MgSb₂Si in R3m, rhombohedral / GGA-PBEsol / theoretical density 4.045 g/cc / average nearest-neighbor distance 2.604 angstrom / a 4.369 angstrom / c-axis lattice parameter 22.05 angstrom / Si-site bond length averaged over the 4 nearest neighbours 2.665 angstrom
diamond cubic silicon in Fd3̄m, cubic / GGA-PBE / theoretical density 2.282 g/cc / average nearest-neighbor distance 2.368 angstrom / a 5.468 angstrom / min. NN distance for Si 2.368 angstrom [measured: density = 2.33 g/cm³ (bulk), a = 5.431 Å (diamond cubic, 300 K)]
NbO₆Sr₂Ti in I4/m, tetragonal / GGA-PBEsol / theoretical density 5.535 g/cc / average nearest-neighbor distance 2.111 angstrom / a 5.579 angstrom / c-axis lattice parameter 7.942 angstrom / Nb-site bond length averaged over the 6 nearest neighbours 1.996 angstrom
C15 Au₂Na, under uniaxial strain of +1.5% in the [110] direction / GGA-PBE / theoretical density 11.02 g/cc / average nearest-neighbor distance 2.958 angstrom / shortest Na–neighbor distance in the first coordination shell 3.266 angstrom / first-shell Na bond distance (max.) 3.459 angstrom / mean transverse normal strain -0.456 %
cubic lead titanate / r²SCAN / theoretical density 8.231 g/cc / average nearest-neighbor distance 2.133 angstrom / a 3.940 angstrom / Ti-site bond length averaged over the 6 nearest neighbours 1.970 angstrom [measured: a = 3.96 Å (cubic perovskite); PbTiO3 (tetragonal, P4mm): density = 7.94 g/cm³ (calculated from crystal structure)]
C₂GePb in P6̄m2, hexagonal / rVV10 / theoretical density 6.640 g/cc / average nearest-neighbor distance 2.056 angstrom / a 3.561 angstrom / c-axis lattice parameter 6.921 angstrom / Pb-site bond length averaged over the 3 nearest neighbours 2.056 angstrom
YGa2N3 in P3m1 / GGA-PBE / theoretical density 5.385 g/cc / average nearest-neighbor distance 2.013 angstrom / a 3.382 angstrom / c-axis lattice parameter 8.418 angstrom / Y-site bond length averaged over the 4 nearest neighbours 2.203 angstrom
InNaS₂ in R3̄m, rhombohedral / GGA-PBEsol / theoretical density 4.056 g/cc / average nearest-neighbor distance 2.691 angstrom / a 3.796 angstrom / c-axis lattice parameter 19.87 angstrom / In-site bond length averaged over the 6 nearest neighbours 2.631 angstrom [measured: a = 3.803, c = 19.89 Å (α-NaFeO2 type, X-ray diffraction)]
MnNiP2 in P-3m1 / GGA-PBE / theoretical density 5.742 g/cc / average nearest-neighbor distance 2.322 angstrom / a 3.338 angstrom / c-axis lattice parameter 5.262 angstrom / P-site bond length averaged over the 6 nearest neighbours 2.334 angstrom
CoSi in P63/mmc, started as wurtzite / GGA-PBEsol / theoretical density 4.971 g/cc / average nearest-neighbor distance 2.228 angstrom / a 3.881 angstrom / c-axis lattice parameter 4.457 angstrom / min. NN distance for Co 2.228 angstrom [measured: CoSi (FeSi type, P213): density = 6.506 g/cm³]
ReS₃SeSn in P3m1, trigonal / rev-vdW-DF2 / theoretical density 6.235 g/cc / average nearest-neighbor distance 2.511 angstrom / a 3.567 angstrom / c-axis lattice parameter 11.60 angstrom / Re-site bond length averaged over the 6 nearest neighbours 2.488 angstrom
hcp Ni in P63/mmc / GGA-PBE / theoretical density 8.940 g/cc / average nearest-neighbor distance 2.482 angstrom / a 2.482 angstrom / c-axis lattice parameter 4.087 angstrom / Ni-site bond length averaged over the 12 nearest neighbours 2.489 angstrom [measured: a = 2.5, c = 4.09 Å (α, hcp); Ni (fcc, Fm-3m): density = 8.8 g/cm³ (298 K)]
Pb₃SSe₂ in Immm, orthorhombic / GGA-PBEsol / theoretical density 8.166 g/cc / average nearest-neighbor distance 2.991 angstrom / a 4.265 angstrom / unit-cell parameter b 6.043 angstrom / c-axis lattice parameter 12.80 angstrom / Pb-site bond length averaged over the 6 nearest neighbours 3.019 angstrom
NbO₄Ti in I4̄m2, tetragonal / GGA-PBEsol / theoretical density 4.671 g/cc / average nearest-neighbor distance 1.988 angstrom / a 3.903 angstrom / c-axis lattice parameter 9.556 angstrom / Nb-site bond length averaged over the 6 nearest neighbours 1.996 angstrom
Cu₂O (cuprous oxide) in Pn3̄m, cubic, (001) biaxial strain, ε = +2.4% / r²SCAN / theoretical density 6.139 g/cc / average nearest-neighbor distance 1.847 angstrom / shortest Cu–neighbor distance in the first coordination shell 1.847 angstrom / first-shell Cu bond distance (max.) 1.847 angstrom / out-of-plane strain ε⊥ for the (001) orientation -4.309 % [measured: unstrained Cu2O (cubic, Pn-3m): density = 6 g/cm³ (298 K)]
MgPb in P6₃/mmc, hexagonal / GGA-PBEsol / theoretical density 6.999 g/cc / average nearest-neighbor distance 3.036 angstrom / a 4.577 angstrom / c-axis lattice parameter 6.054 angstrom / Mg-site bond length averaged over the 8 nearest neighbours 3.041 angstrom
cubic cesium tin bromide, (110) biaxial strain, ε = -1% / r²SCAN / theoretical density 4.138 g/cc / average nearest-neighbor distance 3.142 angstrom / shortest Cs–neighbor distance in the first coordination shell 4.089 angstrom / first-shell Cs bond distance (max.) 4.169 angstrom / out-of-plane strain ε⊥ for the (110) orientation 0.919 %
SnCdO2 in P4/nmm / PBE+D3(BJ) / theoretical density 6.729 g/cc / average nearest-neighbor distance 2.241 angstrom / a 4.053 angstrom / Cd-site bond length averaged over the 4 nearest neighbours 2.224 angstrom
ordered Cd₀.₅Hg₀.₅Se₀.₅Te₀.₅ in R3m, rhombohedral / GGA-PBEsol / theoretical density 6.839 g/cc / average nearest-neighbor distance 2.711 angstrom / a 4.468 angstrom / c-axis lattice parameter 43.78 angstrom / Cd-site bond length averaged over the 4 nearest neighbours 2.755 angstrom
GeHfSiW in Pmmm, orthorhombic / GGA-PBE / theoretical density 11.59 g/cc / average nearest-neighbor distance 2.662 angstrom / a 3.430 angstrom / unit-cell parameter b 4.073 angstrom / c-axis lattice parameter 4.749 angstrom / W-site bond length averaged over the 12 nearest neighbours 2.907 angstrom
CSiSnV in R3m, rhombohedral / rev-vdW-DF2 / theoretical density 5.336 g/cc / average nearest-neighbor distance 2.136 angstrom / a 3.182 angstrom / c-axis lattice parameter 44.66 angstrom / mean first-shell distance at the V site 2.575 angstrom
AlLa₂O₆Y in P3m1, trigonal / GGA-PBE / theoretical density 5.778 g/cc / average nearest-neighbor distance 2.228 angstrom / a 3.750 angstrom / c-axis lattice parameter 11.56 angstrom / Al-site bond length averaged over the 4 nearest neighbours 2.085 angstrom
zinc blende cadmium sulfide in F4̄3m, cubic / GGA-PBE / theoretical density 4.597 g/cc / average nearest-neighbor distance 2.569 angstrom / a 5.932 angstrom / min. NN distance for Cd 2.569 angstrom [measured: density = 4.82 g/cm³ (cubic), a = 5.82 Å (zincblende, synthetic)]
CoFe in Imma, orthorhombic / GGA-PBE / theoretical density 8.355 g/cc / average nearest-neighbor distance 2.484 angstrom / a 4.967 angstrom / unit-cell parameter b 7.394 angstrom / c-axis lattice parameter 4.969 angstrom [measured: CoFe (phase not stated): density = 8031 kg/m³]